triclinic NbSbF$_{10}$ (P$\bar{1}$) by r2SCAN+rVV10 -> m$_h$* at 32° from [11$\bar{1}$] 19 m0, m$_h$* at 13° from [011] 35 m0